Simulation summary

Task: estimate the DFT (r2SCAN) result for a (110) slab of chalcopyrite InLiTe2.
Answer: r2SCAN E_ads(CH4, molecular) -0.12 eV

Task: estimate the DFT (r2SCAN) result for a neutral Zn vacancy in Y2ZnS4 (Fd-3m).
Answer: net moment change per monovacancy (ΔM_vac) 0.00 Bohr magnetons